PBE0-D3(BJ)//ωB97X-D3(BJ) run on gas-phase dissociative electron attachment e⁻ + Hf(NMe2)2(OEt) → Hf(NMe2)2⁻ + OEt (remark: not checked against measurements; a structure keeps a stray imaginary mode) finished: thermochemical threshold Eth(0 K) = 4.80 eV
PBE0-D3(BJ)/SMD//B3LYP-D4 run on the aqueous cleavage of the Si-N bond of Si(CH2SiH3)(OH)2-NHSiH3 (a cluster model of SiCN) by water, 3 further explicit waters, in pure water, direct path with no adduct (remark: this method missed its lab check; the change with temperature is unreliable; ωB97M-V's Si-N barriers are far below those from measured etch rates) finished: lg(k/s⁻¹) per bond from Eyring theory in pure H2O at 80 °C = -2.3, lg(k/s⁻¹) per bond from Eyring theory in pure H2O at 160 °C = -1.2
HSE06 on r2SCAN geometries run on amorphous In-Ga-Zn oxide (In:Ga:Zn = 5:1:3), In atom (bonded to 5 O and 1 H; to 6 O without the defect; 2.02 Å from the defect) at an O vacancy holding one H (charge -1; as H on metal; the missing O was bonded to 3 In and 1 Zn; nearest metals In at 1.9 Å, Zn at 2.3 Å, In at 2.3 Å, In at 2.5 Å and In at 3.7 Å) (remark: such values missed their lab check, which had only other elements; a learned potential made the glass; it may ionize in a larger cell; metals trap two of the electrons, and in HSE06 such forms are almost never as stable as charge +1) finished: ¹¹⁵In quadrupolar coupling constant C_Q = 96 MHz
RPBE//r2SCAN+rVV10 run on Si(110) surface with each topmost Si atom bonded to one H atom, etch step (*Si)(*SiH)2SiF + H2O(g) → (*Si)(*SiH)SiF(OH) + *SiH2 (H2O breaking the Si-Si chain bond), 1.25 nm² cell (remark: r2SCAN+rVV10 missed its lab check on barriers) finished: activation energy from the adsorbed state = 2.21 eV, saddle-point energy relative to the separated-reactant asymptote = 2.21 eV, activation energy of the reverse reaction = 1.52 eV
optB88-vdW//r2SCAN+rVV10 run on a-Si3N4 with 4.3 NH2/nm² and 4.3 NH/nm², reaction MoF6 → MoF5* + F* at a full inhibitor layer of acetic acid (bound by AcOH + NH2* → C2H3O2* + NH3; 4.3 per nm²), 1.16 nm² cell (remark: not checked against measurements; from a constrained structure, not a true saddle; its edge-sharing tetrahedra may be unusually reactive; one patch of a glass that a learned potential made; the slab has a lower form) finished: ΔE‡ relative to the separated reactants = -0.14 eV, activation barrier from the adsorbed state = 0.56 eV, change in transition-state energy on inhibition, inhibited minus uninhibited, most favourable site on each surface = 0.46 eV
r2SCAN-D4/SMD//B3LYP-D4 with no outer waters and a literature proton hydration energy run on the aqueous equilibrium [Ru(C3H4N2)(H2O)5]³⁺ ⇌ [Ru(C3H4N2)(OH)(H2O)4]²⁺ + H⁺, ligand, in any protonation state: pyrazole (remark: the same calculation in ωB97M-V/SMD missed its lab check; the method's mean absolute error on like measurements is 4.0 log units) finished: pK_a at 25 °C = -5.5
ωB97M-V//ωB97X-D3(BJ) run on gas-phase ion-pair formation e⁻ + InMe(NMe2) → In(NMe2)⁺ + CH3⁻ + e⁻ (remark: not checked against measurements) finished: thermochemical threshold Eth(0 K) = 7.62 eV
RPBE on rescaled PBEsol geometries run on (335)-oriented CoSi2 surface, fluorite structure, unreconstructed, terrace ending in a whole Si-Co-Si layer, vicinal to (111), second lowest-energy edge termination in PBEsol at midway chemical potentials, whose least coordinated atom is Si with 5 neighbours, stoichiometric (remark: not checked against measurements) finished: work function φ = 4.76 eV
B2GP-PLYP-D3(BJ)//ωB97X-D3(BJ) run on gas-phase electron-impact dissociative ionization e + C2HF3 → C2F3⁺ + H + 2e, parent molecule: trifluoroethylene (remark: this method's mean absolute error is over its lab check's limit; a ground state's spin is unsure) finished: thermochemical threshold Eth(0 K) = 14.91 eV
PBEsol on r2SCAN geometries run on tetragonal Al3Ti in I4/mmm, Co at the Ti position (CoTi), rich limits set by the pure elements or spontaneous vacancies, ignoring other compounds (remark: not checked against measurements) finished: dissolution energy of Co from bulk Co (Ti-rich) = 1.36 eV, dissolution energy of Co from bulk Co (Al-rich) = -0.26 eV
DD-RSH-CAM run on monoclinic Ga2O3, B interstitial (B_{i}) (remark: this charge state isn't settled) finished: nearest-neighbour distance dNN of B (neighbour: O), charge +3 = 1.47 Å, nearest-neighbour distance dNN of B (neighbour: O), charge +1 = 1.33 Å
ωB97M-V//ωB97X-D3(BJ) run on gaseous Si(vinyl)F, name: fluoro(vinyl)silicon finished: ΔE_relax (cation, neutral geometry → cation geometry) = -0.33 eV, anion relaxation energy (E_relaxed − E_neutral geometry) = -0.22 eV
RPBE//rev-vdW-DF2 run on elementary step Ni(CH2CHCH2)2(ads) + H(ads) → Ni(CH2CHCH2)(ads) + CH3CHCH2(ads) on the Si-terminated (111) surface of NiSi2 (remark: the saddle is only one stage's, and another may be higher; DFT didn't follow the whole path) finished: activation barrier with respect to the separately adsorbed reactants = 0.54 eV
GGA-PBEsol run on non-polar orthorhombic (Pbcn) HfO2 with Si on 6.25% of the cation sites, with the dopants filling adjacent cation planes in turn, normal to the polar phase's c axis, stress-free, Hf30Si2O64 cell (remark: not checked against measurements) finished: energy relative to the polar o-phase (Pca2_1) = 35.0 meV per formula unit
HSE06-D3(BJ)//r2SCAN+rVV10 run on amorphous SiO2 with 1.4 free OH per nm², reaction Si* + CH3COOH(g) → Si(CH3COO)* + H* (on O) at a top Si atom (originally bonded to 4 O), 1.45 nm² cell (remark: not checked against measurements; one patch of a glass that a learned potential made; the site is in a strained three-membered ring; the surface is metastable, as it has a lower form) finished: ligand-uptake reaction energy = -1.88 eV
PBE0-D3(BJ)/SMD//B3LYP-D4 with no outer waters run on aqueous conversion of [Ni(OH)2(H2O)4] (octahedral, triplet) to [Ni(OH)2(H2O)2] (square planar, triplet), balanced by liquid water (remark: not checked against measurements) finished: standard Gibbs free energy change at 25 °C = 2.3 kJ mol⁻¹
LAK run on orthorhombic BaGe in Cmcm, r2SCAN structure, axes c < a < b finished: ballistic-limit conductance per cross-sectional area, current crossing the (001) plane = 0.107 ×10¹⁵ S/m², ballistic-limit conductance per cross-sectional area, current crossing the (100) plane = 0.0722 ×10¹⁵ S/m², ballistic-limit conductance per cross-sectional area, current crossing the (010) plane = 0.0390 ×10¹⁵ S/m², ballistic-limit conductance per cross-sectional area, current crossing the (110) plane = 0.0711 ×10¹⁵ S/m², ballistic-limit conductance per cross-sectional area, current crossing the (101) plane = 0.0956 ×10¹⁵ S/m², ballistic-limit conductance per cross-sectional area, current crossing the (011) plane = 0.102 ×10¹⁵ S/m²
ωB97M-V without VV10//ωB97X-D3(BJ) run on gaseous V(OH)2, name: dihydroxovanadium (remark: not checked against measurements) finished: orientationally averaged static electronic polarizability = 6.67 Å³
HSE run on orthorhombic Si2N2O in Cmc2_1, nitrogen–silicon divacancy (VN–VSi), in its lowest form at each charge (remark: not checked against measurements) finished: (1+/0) level relative to the valence band maximum = 0.95 eV, linear pressure coefficient of ε(+1/0) − E_VBM = -2 meV/GPa, shift per unit pressure of the (+1/0) trap depth measured from the conduction band edge, EC − ET = 59 meV/GPa
r2SCAN+rVV10 run on wz-Al0.67Sc0.33N:Zn,Ti with 4.17% Zn and 4.17% Ti as percentages of all cation sites, stress-free, one quasi-random Al28Sc16Ti2Zn2N48 cell, uniform polarization reversal through the layered hexagonal structure finished: volume per cation site (TS) = 22.29 Å³, c/a ratio at the transition state = 1.299, calculated energy band gap (at the transition state) = 1.63 eV
r²SCAN run on amorphous InGaZnO4 (cooled at 3 K/ps), Zn atom (bonded to 5 O; to 4 O without the defect; 2.82 Å from the defect) at interstitial H (charge +1; as a hydroxyl; nearest metals Ga at 2.5 Å, Zn at 2.7 Å, Zn at 2.7 Å, In at 2.8 Å and Zn at 2.8 Å) (remark: not checked against measurements; a learned potential made the glass; without the cell's charged background, about 0.2 eV higher per unit of positive charge; with the core hole its sign may differ) finished: initial-state zinc 1s core-electron binding energy minus its mean value in the film without defects = 0.00 eV, change in the atom's initial-state Zn 1s binding energy on introducing the defect = 0.00 eV
rev-vdW-DF2 run on the reaction CH2CHCH2* → CH2CCH2* + H* on Ir(211) (remark: not checked against measurements) finished: reaction energy with each species adsorbed separately = 0.14 eV
r²SCAN run on ScAl7N8 in Cm, Co on Sc's site, an ordered alloy finished: cobalt Bader net charge at a total defect charge of +2 = 1.31 e, cobalt Bader net charge at a total defect charge of 0 = 1.34 e, cobalt Bader net charge at a total defect charge of -1 = 1.07 e
HSE run on cubic In2O3, Ga–H complex (Ga_{In}–H_{i}), in its lowest form at each charge (remark: not checked against measurements) finished: relaxation volume at charge +1, Fermi level at the top of the valence band = -4.1 Å³, relaxation volume of the defect with charge +1, electron chemical potential at the CBM = 1.8 Å³, lowest (most negative or least positive) strain derivative of the formation energy among defect orientations, (001) biaxial tension, charge state +1, Fermi level at the valence band maximum = 23 meV/%, (dE_f/dε_∥)_max over orientations, (001) biaxial strain, tension positive, q = +1, EF = E_VBM = 69 meV/%, dE_f/dε for uniaxial stress ∥ [110] (ε > 0 in tension, q = +1, EF = E_VBM, min. over orientations) = -2 meV/%, max. dE_f/dε over orientations (uniaxial stress ∥ [110], tensile ε > 0, q = +1, EF = E_VBM) = 39 meV/%
HSE run on baddeleyite-type HfO2, B at the Hf position (BHf), charge 0, spin 1/2, about C1 symmetry, nucleus: O with 3 Hf at 2.08 to 2.19 Å and 1 O at 2.19 Å, 2.19 Å from the atom with the most spin finished: ¹⁷O HFC principal value Aii (lowest in magnitude) = -6.30 MHz, oxygen-17 hyperfine interaction tensor eigenvalue with the middle absolute value = -7.18 MHz, ¹⁷O principal hyperfine coupling constant (largest in magnitude) = -158 MHz, core spin-polarisation contribution to A_iso(¹⁷O) = 43.1 MHz
ωB97X-D3(BJ) run on gaseous CrO2Cl(NH2)⁻, doublet, anion of: amidochlorodioxochromium finished: ZPE correction = 0.901 eV, lowest harmonic frequency = 127 cm⁻¹, maximum harmonic wavenumber ν̃_max = 3610 cm⁻¹
GGA-PBEsol run on polar o-HfO2 co-doped on the cation sublattice with Gd (12.5%) and Ta (12.5%), stress-free, one quasi-random Hf24Gd4Ta4O64 cell (remark: not checked against measurements) finished: VRH bulk modulus = 203 GPa, Hill shear modulus, GH = 103 GPa
r2SCAN-D4//ωB97X-D3(BJ) run on gas-phase dissociative ionization e⁻ + PMe2 → PMe + CH3⁺ + 2 e⁻ (remark: not checked against measurements) finished: thermochemical threshold Eth(0 K) = 12.87 eV
r2SCAN-D4//ωB97X-D3(BJ) run on fragmentation of gaseous Al(NH2)2 into Al(NH2) and NH2⁻ upon electron capture (remark: not checked against measurements) finished: thermochemical threshold Eth(0 K) = 2.25 eV
PBE0-D3(BJ)//ωB97X-D3(BJ) run on ligand redistribution IrCl3(g) + Al(CH3)3(g) → Ir(CH3)Cl2(g) + Al(CH3)2Cl(g) (remark: not checked against measurements; strong spin-orbit coupling is left out) finished: ΔrH(298 K) = -162.0 kJ mol⁻¹
r2SCAN+rVV10//rev-vdW-DF2 run on reaction SiH3* → SiH2* + H* on Si-terminated ZrSi2(021) (axes c < a < b) (remark: the same calculation in rev-vdW-DF2 missed its lab check) finished: forward activation barrier from the adsorbed reactant = 0.50 eV
r2SCAN ΔSCF on r2SCAN+rVV10 geometries run on Ru(0001) (clean surface), surface Ru atom (bonded to H and 9 Ru; level with the adsorbate-free surface's top heavy atom) beside the adsorbed product of the step SiMe3* → SiMe2* + Me* (earlier: SiMe3(NMe2) dissociates at its bond to NMe2), coverage 0.99 per nm² (remark: its lab check passed, but had no case like this; the product may have lower forms) finished: binding energy of the Ru 3d5/2 photoemission line (zero at the Fermi level, calibrated using one measured line) = 279.61 eV, Ru 3d5/2 BE shift from the substrate signal = -0.39 eV, initial-state part of BE(Ru 3d5/2) − BE(substrate Ru 3d5/2) = -0.33 eV, ΔBE_final(Ru 3d5/2) vs. substrate peak = -0.06 eV